First-principles data

When interstitial C next to interstitial O in 4H-SiC in P63mc (net spin 0 μB at charge +2 and 1 μB at charge +1) is calculated with DFT-r2SCAN (remark: from an extrapolated curve; such barriers missed their lab check, and real ones can be far lower), the classical e⁻ capture barrier (CCD curve crossing, q_initial = +2) is 1.56 eV.